Computed values

Crystal & Space group & System & Method & Magnetic moment per atom [μ_B/atom] \\
\hline
AlMn & P4/mmm & under uniaxial strain of +1.5% in the [110] direction & PBEsol & 1.13 \\